Computed values

formula  system  functional  remark  a_iso(⁶⁷Zn) [MHz]  ⁶⁷Zn hyperfine coupling A_xx (smallest-magnitude principal value) [MHz]  principal ⁶⁷Zn hyperfine coupling constant of intermediate magnitude [MHz]  largest-magnitude ⁶⁷Zn A-tensor principal component [MHz]
non-crystalline Ga-Zn oxide of metal composition Ga:Zn = 1:1  Zn atom (neighbours O at 1.98, 2.00, 2.05 and 2.16 Å; H at 1.76 Å; nearest metal Ga at 3.05 Å; 1.76 Å from the defect) at interstitial H (charge 0; as H on metal; nearest metals Zn at 1.8 Å, Ga at 2.6 Å, Ga at 2.7 Å, Ga at 2.8 Å and Ga at 2.9 Å)  LAK on r²SCAN geometries  a learned potential made the glass; the isotropic part lacks core polarization; this form is never the stable one in HSE06  -12.6  7.0  -14.7  -30.0
amorphous InGaZnO4 (cooled at 3 K/ps)  Zn atom (neighbours O at 1.87, 1.87 and 2.08 Å; nearest metal Zn at 2.92 Å; 2.12 Å from the defect) at an O vacancy (charge +1; the missing O was bonded to 1 Ga and 2 Zn; nearest metals Ga at 1.8 Å, Zn at 2.1 Å, Zn at 2.1 Å, Zn at 3.2 Å and Zn at 3.5 Å)  DFT-r2SCAN  not checked against measurements; a learned potential made the glass; the isotropic part lacks core polarization; this form is never the stable one in HSE06  -7.0  -2.3  -5.8  -12.7
amorphous In-Ga-Zn oxide (In:Ga:Zn = 2:1:3)  Zn atom (neighbours O at 1.92, 1.93, 1.97 and 1.97 Å; nearest metal Ga at 2.93 Å; 4.37 Å from the defect) at an O vacancy holding one H (charge 0; as H on metal; the missing O was bonded to 2 In, 1 Ga and 1 Zn; nearest metals Zn at 2.1 Å, In at 2.2 Å, In at 2.2 Å, Ga at 2.2 Å and Zn at 3.4 Å)  DFT-r2SCAN  not checked against measurements; a learned potential made the glass; the isotropic part lacks core polarization; this form is never the stable one in HSE06  -10.6  -10.1  -10.5  -11.3
amorphous InGaZnO_x (In/Ga/Zn molar ratio 1/3/2)  Zn atom (neighbours O at 1.92, 1.95 and 2.33 Å; H at 1.65 Å; nearest metal Zn at 2.90 Å; 1.65 Å from the defect) at an O vacancy holding one H (charge 0; as H on metal; the missing O was bonded to 1 In, 1 Ga and 1 Zn; nearest metals Zn at 1.8 Å, Ga at 1.8 Å, In at 2.5 Å, Ga at 3.1 Å and Zn at 3.2 Å)  HSE06 on r²SCAN geometries  not checked against measurements; a learned potential made the glass; the isotropic part lacks core polarization; this form is never the stable one in HSE06  -7.6  -0.6  -10.1  -12.2
non-crystalline In-Zn oxide of metal composition In:Zn = 1:3  Zn atom (neighbours O at 1.97, 1.98, 1.99 and 2.04 Å; H at 1.76 Å; nearest metal Zn at 2.77 Å; 1.76 Å from the defect) at interstitial H (charge 0; as H on metal; nearest metals Zn at 1.8 Å, Zn at 1.8 Å, Zn at 2.4 Å, Zn at 3.0 Å and Zn at 3.1 Å)  HSE06 on r²SCAN geometries  a learned potential made the glass; the structure isn't a minimum in HSE06; the isotropic part lacks core polarization; this form is never the stable one in HSE06  -59.1  -42.9  -60.8  -73.5
amorphous Ga-Zn oxide (Ga:Zn = 1:2)  Zn atom (neighbours O at 1.91, 1.96, 1.99 and 2.03 Å; nearest metal Zn at 2.94 Å; 4.34 Å from the defect) at an O vacancy (charge +1; the missing O was bonded to 1 Ga and 3 Zn; nearest metals Ga at 2.0 Å, Zn at 2.2 Å, Zn at 2.3 Å, Zn at 2.7 Å and Zn at 3.3 Å)  LAK on r²SCAN geometries  not checked against measurements; a learned potential made the glass; the isotropic part lacks core polarization; this form is never the stable one in HSE06  10.1  9.2  9.8  11.4
amorphous InGaZnO_x (In/Ga/Zn molar ratio 5/1/3)  Zn atom (neighbours O at 1.95, 1.96 and 1.97 Å; nearest metal Zn at 2.69 Å; 1.88 Å from the defect) with the most spin in its sphere at an O vacancy (charge +1; the missing O was bonded to 3 In and 1 Zn; nearest metals Zn at 1.9 Å, In at 2.1 Å, In at 2.2 Å, In at 2.8 Å and Zn at 3.0 Å)  LAK on r²SCAN geometries  not checked against measurements; a learned potential made the glass; it may ionize in a larger cell; the isotropic part lacks core polarization; this form is never the stable one in HSE06  261  251  253  279
non-crystalline Ga-Zn oxide of metal composition Ga:Zn = 1:5  Zn atom (neighbours O at 1.97, 1.97 and 2.27 Å; nearest metal Zn at 2.62 Å; 1.92 Å from the defect) with the most spin in its sphere at an O vacancy holding one H (charge 0; as H on metal; the missing O was bonded to 4 Zn; nearest metals Zn at 1.9 Å, Zn at 1.9 Å, Zn at 1.9 Å, Zn at 2.7 Å and Zn at 2.9 Å)  LAK on r²SCAN geometries  not checked against measurements; a learned potential made the glass; it may ionize in a larger cell; the isotropic part lacks core polarization; this form is never the stable one in HSE06  382  369  373  403